cubic Cu (Fm3̄m, No. 225), cleavage along a (100) plane doped with Cr at Cu sites, Cr coverage 3.92 atoms nm⁻² or 1 per 4 primitive 1×1 cells, no net cell charge, cleavage through a 1.79 Å interlayer gap | r2SCAN+rVV10 on r2SCAN geometries (remark: not checked against measurements) | change in unrelaxed cleavage energy per Cr atom with respect to the pristine crystal -0.04 eV | σ_max of the rigid traction–separation curve (estimated at the r²SCAN peak position) 24.8 GPa | relative shift of the maximum traction from the pure-crystal value, estimated at the opening of maximum traction in r2SCAN -1.7 %